Simulation summary

Compound & Theory & Remark & Adatom binding energy relative to the free atom (negative = bound) [eV] \\
\hline
adsorbed Ir monomer on W(110) stretched biaxially by 1.5% & r2SCAN+rVV10 & this method missed its lab check on metal adatoms & -7.889 \\
a single Cu adatom on Mo(110) with Bi in a quarter of its top layer & PBEsol & the same calculation in r2SCAN+rVV10 missed its lab check on metal adatoms; the added element's arrangement is assumed & -3.262 \\
Ir_1 on clean MgO(100) & HSE06+D3(BJ)//r2SCAN+rVV10 & the same calculation in r2SCAN+rVV10 missed its lab check on metal adatoms & -2.062 \\
a single Ru adatom on Cu(100) with Ti in a quarter of its top layer & RPBE & the same calculation in r2SCAN+rVV10 missed its lab check on metal adatoms; the adatom is metastable, as it's lower once it enters or rearranges the surface; the added element's arrangement is assumed & -5.325 \\
one Ru adatom on Ru(0001) with substitutional Ti at x = 0.25 in the first atomic layer & PBEsol & the same calculation in r2SCAN+rVV10 missed its lab check on metal adatoms; the added element's arrangement is assumed & -6.687 \\
isolated iron atom adsorbed on the graphene basal plane & PBEsol & the same calculation in r2SCAN+rVV10 missed its lab check on metal adatoms; functionals disagree on its spin & -1.449 \\
adsorbed Co monomer on fully H-capped Si(111) (one H per topmost Si) & r2SCAN+rVV10 & this method missed its lab check on metal adatoms; the adatom is metastable, as it's lower once it enters or rearranges the surface; it lies within the top layers, so is no ordinary adatom & -3.112 \\
isolated Au adatom on Ta(110) & RPBE & the same calculation in r2SCAN+rVV10 missed its lab check on metal adatoms & -3.698 \\
isolated Mo adatom on Al(110) & r2SCAN+rVV10 & this method missed its lab check on metal adatoms; the adatom is metastable, as it's lower once it enters or rearranges the surface & -4.307 \\
a single Cu adatom on bare tetragonal W2N(001), of the β-Mo2N type & RPBE & the same calculation in r2SCAN+rVV10 missed its lab check on metal adatoms; the surface is metastable, as it has a lower form & -2.905 \\
adsorbed Cu monomer on Ir(111) stretched biaxially by 3% & r2SCAN+rVV10 & this method missed its lab check on metal adatoms; the program warned about an electronic state & -3.778 \\
F_1 on clean GaN(10-10) & PBEsol & not checked against measurements & -3.943 \\
one Rh adatom on Rh(111) with substitutional Sn at x = 0.25 in the first atomic layer & RPBE & the same calculation in r2SCAN+rVV10 missed its lab check on metal adatoms; the added element's arrangement is assumed & -3.477 \\
a single Cu adatom on Hf(0001) & RPBE & the same calculation in r2SCAN+rVV10 missed its lab check on metal adatoms; the slab's magnetism may be an artefact & -3.209 \\